Calculated properties

Formula & Case & Functional & Remark & Mean Ca–X distance (X = bonded atom) [angstrom] & Shortest Ca–X bond (X = any bonded atom) [angstrom] & Effective coordination number (ECN) of calcium & Largest Ca displacement magnitude u$_{max}$ from ideal positions [angstrom] & Mean K–X distance (X = bonded atom) [angstrom] & Shortest K–X bond (X = any bonded atom) [angstrom] \\
\hline
K-doped perovskite CaTiO$_3$ with 1 V_O (2 K_Ca per 8 f.u.) & unstressed, most stable arrangement identified, Pm space group & r2SCAN+rVV10 & not checked against measurements & 2.509 & 2.336 & 8.3 & 0.27 & 2.804 & 2.543 \\